DFT results

[DFT (r2SCAN)] Sc5TeSe4 (space group Immm): N(EF) = 0.64 per eV per atom